| Crystal | Symmetry | Functional | Result |
|---|---|---|---|
| Mg2Pt5ZnB2 | P4/mbm | r²SCAN | mean Bader basin volume (Mg) 5.3 Å³; mean Bader basin volume (Pt) 20.0 Å³; mean Bader basin volume (Zn) 10.6 Å³; mean Bader basin volume (B) 7.1 Å³ |
| MnSnTeO6 | P-31c | r²SCAN+U | mean Bader basin volume (Mn) 10.7 Å³; mean Bader basin volume (Sn) 10.0 Å³; mean Bader basin volume (Te) 8.5 Å³; mean Bader basin volume (O) 13.5 Å³ |
| Hf4PSe5 | C2/m | r²SCAN | mean Bader basin volume (Hf) 13.4 Å³; mean Bader basin volume (P) 22.8 Å³; mean Bader basin volume (Se) 29.6 Å³ |
| La2Mg2In3 | Cmcm | r²SCAN | mean Bader basin volume (La) 27.0 Å³; mean Bader basin volume (Mg) 8.9 Å³; mean Bader basin volume (In) 41.6 Å³ |
| Sr3Mn2Cu2Sb4 | P-3m1 | r²SCAN+rVV10 | mean Bader basin volume (Sr) 19.9 Å³; mean Bader basin volume (Mn) 17.0 Å³; mean Bader basin volume (Cu) 20.1 Å³; mean Bader basin volume (Sb) 39.6 Å³ |
| NbCoNiRh | Pmmm | r²SCAN | mean Bader basin volume (Nb) 12.1 Å³; mean Bader basin volume (Co) 11.7 Å³; mean Bader basin volume (Ni) 11.9 Å³; mean Bader basin volume (Rh) 15.8 Å³ |
| TlBiHgTe3 | Cmcm | r²SCAN+rVV10 | mean Bader basin volume (Tl) 30.8 Å³; mean Bader basin volume (Bi) 25.9 Å³; mean Bader basin volume (Hg) 25.3 Å³; mean Bader basin volume (Te) 38.0 Å³ |
| Zn7Ga12Al | R-3 | r²SCAN | mean Bader basin volume (Zn) 16.5 Å³; mean Bader basin volume (Ga) 18.7 Å³; mean Bader basin volume (Al) 10.6 Å³ |